{"formula": "reaction Cu(dmap)2* → Cu(dmap)* + dmap* on Al-terminated θ-CuAl2(001) precovered with 5.5 C2H5 per nm²", "case": "1.83 nm² cell, dmap: 1-dimethylamino-2-propoxide", "xc": "rev-vdW-DF2", "remark": "the surface itself rearranges; the layer rearranges into a higher form than its reference, and a lower one may exist", "stretched Cu-O bond length in the TS geometry (bond breaking) [Å]": 3.22, "TS imaginary mode frequency with a frozen slab (absolute value) [cm-1]": 29, "Q_ads^TS (Bader, net) [e]": -2.08, "zero-point energy contribution to the forward activation barrier [eV]": 0.01}
{"formula": "gas-phase reaction Ti(NMe2)3(Me-amd) → Ti(NMe2)3 + Me-amd", "case": "Me-amd: N,N'-dimethylacetamidinato", "xc": "a collision-limit estimate on CCSD(T)//PBE0-D3(BJ)", "remark": "not checked against measurements; the program warned about an electronic state", "log10(k∞,max/s⁻¹) at 200 °C": -24.2, "log10(k∞,max/s⁻¹) at 300 °C": -16.4, "log10(k∞,max/s⁻¹) at 400 °C": -11.0}
{"formula": "α-Ga2O3 (R-3c) with F at 4.17% of the O positions and a dopant density of 2.6 × 10²¹ /cm³", "case": "periodic array of neutral dopants, at the undoped r2SCAN lattice, no spin-orbit coupling", "xc": "LAK on r²SCAN geometries", "remark": "not checked against measurements", "height of the Fermi level above the conduction band bottom for rigid-band doping of the pure crystal to the same free-electron density [eV]": 1.784, "density of states at EF with the host bands unperturbed and EF shifted to give the same electron concentration [per eV per cm³]": 3e+21}
{"formula": "Ga-Zn-O in the amorphous phase (Ga:Zn at. ratio 1:1)", "case": "O atom (bonded to 1 Ga and 3 Zn; 2.84 Å from the defect) at an O vacancy (charge 0; the missing O was bonded to 1 Ga and 2 Zn; nearest metals Ga at 1.5 Å, Zn at 1.8 Å, Zn at 2.1 Å, Ga at 2.8 Å and Ga at 3.3 Å)", "xc": "DFT-r2SCAN", "remark": "such values missed their lab check; a learned potential made the glass", "¹⁷O QCC (C_Q) [MHz]": 3.38, "electric field gradient asymmetry parameter": 0.40}
{"formula": "monoclinic ZrO2", "sg": "P21/c", "case": "Ag on Zr's site, net spin 0 μB at charge -1 and 1 μB at charge -2", "xc": "r²SCAN + one-dimensional multiphonon theory with HSE06 coupling", "remark": "the host also self-traps holes; other routes probably dominate; such values missed their lab check badly, and real capture can be far faster", "direct nonradiative multiphonon hole capture cross section at T = 300 K, initial charge state -2 [cm²]": 2.1e-15}
{"formula": "Mn_Ti–V_O defect complex at the 180° (100) domain wall in tetragonal PbTiO3", "case": "with a and b clamped to SrTiO3, charge 0, defect at (0.5, 0.5, 0.5) and (0.5, 0.5, 0) of the non-polar parent's cell, one defect per 65 Å² of wall", "xc": "r²SCAN on r²SCAN+rVV10 geometries", "remark": "not checked against measurements; the defect partly reverses its neighbours; the wall slides freely from some places", "domain-wall binding energy of the defect (positive = bound) [eV]": 0.051}
{"formula": "hydroxylated monoclinic HfO2(-111), with 2.3 terminal OH and 2.3 bridging OH per nm²", "case": "reaction O-H* + SiMeCl3 → O-SiMeCl2* + HCl (first ligand exchange), 1.31 nm² cell", "xc": "HSE06-D3(BJ)//r²SCAN+rVV10", "remark": "not checked against measurements; that state lies past the path's highest saddle", "adsorption energy prior to reaction (negative values indicate binding) [eV]": -1.48}
{"formula": "zinc-blende GaAs", "sg": "F-43m", "case": "Ti interstitial defect (Ti_i), charge +1, 3 unpaired electrons, no free-carrier scattering, 1e20 defects/cm³", "xc": "PBEsol (partly with r²SCAN force constants) + T-matrix and Boltzmann transport", "remark": "the same calculation in r2SCAN missed its lab check on dopants that give free carriers; the defect's scattering is probably a little low; leaves out scattering by the defect's spin or reorientation", "phononic thermal conductivity kph at 200 K [W/(m K)]": 35.0, "phononic thermal conductivity kph at 400 K [W/(m K)]": 18.7, "phononic thermal conductivity kph at 600 K [W/(m K)]": 12.7}
{"formula": "wurtzite GaN", "sg": "P6_3mc", "case": "Li–Fe defect pair (Li_i–Fe_Ga), charge +1, spin 5/2, about Cs symmetry, nucleus: Ga with 4 N at 1.94 to 1.95 Å, 3.19 Å from the atom with the most spin", "xc": "DFT-HSE06", "⁶⁹Ga quadrupole coupling constant [MHz]": -1.34, "asymmetry parameter η": 0.26, "Voronoi spin population of the atom [electrons]": 0.009, "integrated s spin density inside the atomic PAW sphere [electrons]": 0.001, "p-projected spin magnetization within the atom's PAW sphere [electrons]": 0.006, "atomic d spin population ρd (PAW sphere) [electrons]": 0.003}
{"formula": "bare Pt(111)", "case": "C atom (bonded to H and 2 C, and to Pt of the surface) of intact adsorbed hexafluoroacetylacetone (enol), coverage 0.94 per nm²", "xc": "r²SCAN on r²SCAN+rVV10 geometries", "ground-state partial charge on C from Bader analysis [e]": -0.03, "Bader charge on C in the core-hole state, including the charge of the hole [e]": -1.11, "Bader electron gain ΔN of the adsorbate in response to core ionization (overestimates the transferred charge)": 0.85}
{"formula": "rutile SnO2", "case": "substitutional N on the O site (NO), net spin 1 μB at charge +4 and 2 μB at charge +3, in a metastable form at charge +3", "xc": "DD-r²SCAN", "remark": "it has rearranged away from the named sites; the same atoms are lower as another defect; one charge is never the lowest (negative U); such barriers missed their lab check, and real ones can be far lower", "Eb,p (classical, CC diagram, q = +3 before capture) [eV]": 0.66}
{"formula": "Cu", "sg": "Fm-3m", "case": "free-standing 1.24 nm thick (111) film, 6 atomic layers, with 9 Cl atoms/nm² adsorbed in an ordered layer on the top face, 300 K, current along [10-1]", "xc": "RPBE on rescaled r²SCAN geometries", "remark": "not checked against measurements; the adsorbed atoms are so close that they probably repel and overlap", "width-normalised Sharvin conductance GSh/W [G₀/nm]": 15.4, "ballistic conductance per unit cross-sectional area [×10¹⁵ S/m²]": 0.940, "ratio of ballistic conductance per cross-sectional area to that of the bulk": 0.840, "ratio of electrical conductivity to that of the bulk for a common constant relaxation time": 0.652, "ballistic conductance relative to the clean film along the same crystal direction": 0.823}
{"formula": "the reaction AlCpCl2* → AlCpCl* + Cl* on Al/Ru-terminated RuAl(110)", "xc": "RPBE//rev-vdW-DF2", "remark": "the top lies below the separated reactants or products", "transition-state energy referenced to the vapour-phase reactant [eV]": -1.29}
{"formula": "aqueous conversion of [La(C3H3O4)(H2O)8]²⁺ (tricapped trigonal prismatic, singlet, ligand bound by 1 carboxyl O, protonated at carboxyl O) to [La(C3H3O4)(H2O)7]²⁺ (square antiprismatic, singlet, ligand bound by 1 carboxyl O, protonated at carboxyl O)", "case": "balanced by liquid water; ligand, in any protonation state: malonate", "xc": "r²SCAN-D4/SMD//B3LYP-D4 with no outer waters", "remark": "not checked against measurements", "standard Gibbs energy difference (products − reactants) at 25 °C [kJ/mol]": -0.1}
{"formula": "a Ga dangling bond (backed by three N) with Zn in place of the Ga near the interface of Al2SiO5 on GaN(0001)", "case": "0.8 Å into the GaN from interface 1, the Ga face, (0001), of GaN against Al2SiO5", "xc": "HISS", "remark": "one site in one model; a hybrid's energy for a metal is a doubtful reference; not checked against measurements", "passivation reaction energy (negative if exothermic) exchanging atoms with hcp Zn and α-Ga (Fermi level at mid-gap of GaN) [eV]": 0.52}
{"formula": "In-Zn-O in the amorphous phase (In:Zn at. ratio 1:5)", "case": "11 O atoms (those within 4 Å of the defect) at an O vacancy holding one H (charge -1; as H on metal; the missing O was bonded to 1 In and 3 Zn; nearest metals Zn at 1.8 Å, Zn at 2.0 Å, Zn at 2.2 Å, In at 2.7 Å and Zn at 3.0 Å)", "xc": "DFT-r2SCAN", "remark": "not checked against measurements; a learned potential made the glass; it may ionize in a larger cell; metals trap two of the electrons, and in HSE06 such forms are almost never as stable as charge +1; includes a lasting rearrangement of the glass; without the cell's charged background, about 0.2 eV higher per unit of positive charge", "mean O 1s binding energy shift in the initial-state approximation, relative to the same atoms without the defect [eV]": 0.07}
{"formula": "cubic (B1) Al0.67Sc0.33N with 4.17% cation-site Zn and 4.17% anion-site O substitution", "case": "stress-free, one quasi-random Al30Sc16Zn2N46O2 cell", "xc": "DFT-PBEsol", "remark": "the same calculation in r2SCAN+rVV10 missed its lab check", "energy referenced to the wurtzite polymorph [meV per formula unit]": 50.8}
{"formula": "MoCl5/SiH4/H2 thermal ALD of MoSi2 on Mo/Si-terminated tetragonal MoSi2(110)", "case": "doses: 10 Pa for 2 s then 100 Pa for 10 s then 100 Pa for 10 s, with 5 s purges", "xc": "a mean-field microkinetic model on r²SCAN+rVV10//rev-vdW-DF2 (worse than guessing on published processes)", "remark": "this model missed its lab check; some by-products' volatility is assumed; no growth of MoSi2; that may be false, as this functional puts deposition too far uphill; the amount may depend on the film's assumed reach", "net growth per cycle of molybdenum at a deposition temperature of 100 °C [atoms/nm²]": 0.00, "net growth per cycle of silicon at a deposition temperature of 100 °C [atoms/nm²]": 0.00, "net growth per cycle of molybdenum at a deposition temperature of 200 °C [atoms/nm²]": 0.00, "net growth per cycle of silicon at a deposition temperature of 200 °C [atoms/nm²]": 0.00, "net growth per cycle of molybdenum at a deposition temperature of 300 °C [atoms/nm²]": 0.00, "net growth per cycle of silicon at a deposition temperature of 300 °C [atoms/nm²]": 0.00}
{"formula": "a-Ga-Zn-O (Ga:Zn = 1:5) containing an H_i defect", "case": "150-atom sample no. 5", "xc": "HSE06 + transition-state theory with r²SCAN prefactors", "remark": "a learned potential made the glass; the activation energy is too high, to judge by measurements", "log D0 (base 10, D0 in cm²/s) from the Arrhenius relation D = D0 exp(-Ea/kT), q = +1, 100 to 400 °C": -0.2}
{"formula": "surface step H2* + Cl* → HCl* + H* on the mixed Al/Sc-terminated Al3Sc(111) surface carrying 8.6 preadsorbed Cl per nm²", "case": "1.16 nm² cell", "xc": "rev-vdW-DF2", "remark": "not checked against measurements", "reaction energy for separately adsorbed reactants and products [eV]": 0.86}
{"formula": "F in fcc Rh: grain-boundary diffusion, Σ9 (221)[1-10] symmetric tilt", "xc": "DFT-PBEsol", "remark": "the same calculation in r2SCAN missed its lab check", "Q ∥ [1-10] (incl. any defect formation) [eV]": 0.48, "Q ∥ [11-4] (incl. any defect formation) [eV]": 2.26, "minimum activation energy over directions, referenced to bulk diffusion [eV]": -1.98, "lowest grain-boundary diffusion activation energy relative to bulk, including the segregation energy [eV]": -3.25}
{"formula": "clean 4H-SiC(11-20) surface", "case": "surface C atom (bonded to 3 Si, and to Zn of the adsorbate; level with the adsorbate-free surface's top heavy atom; one of 2 alike) beside reacted ZnEt2 (split into C2H5Zn (on C and Si) and C2H5 (on Si)), coverage 0.93 per nm²", "xc": "PBEsol ΔSCF on r²SCAN+rVV10 geometries", "remark": "its lab check passed, but had no case like this; other products may be lower", "BE(C 1s) relative to E_vac of the surface prior to adsorption (single-line experimental calibration) [eV]": 288.05, "binding energy offset of the carbon 1s photoemission peak from the substrate's own peak [eV]": -0.05}
{"formula": "adsorbate-free Ta(110)", "case": "surface Ta atom (bonded to H and 10 Ta, and to C of the adsorbate; 0.1 Å above the adsorbate-free surface's top heavy atom; one of 2 alike) beside reacted C2H4 (split into C2H2 (on Ta) and 2 × H (on Ta)), coverage 0.81 per nm²", "xc": "r²SCAN+rVV10", "remark": "other products may be lower", "internuclear distance of the tantalum-hydrogen bond [Å]": 2.16, "lower end of the Ta–Ta bond-length range [Å]": 2.84, "maximum Ta–Ta bond length [Å]": 3.31, "interatomic distance of the Ta-C bond (substrate to adsorbate) [Å]": 2.21}
{"formula": "dissociation of adsorbed CH3CH(CH3)OH into CH3C(CH3)OH* and H* on Ru(0001) bearing 2.9 trimethylenemethane per nm²", "case": "1.02 nm² cell, tmm: trimethylenemethane", "xc": "RPBE//rev-vdW-DF2", "transition-state energy referenced to the vapour-phase reactant [eV]": 3.11}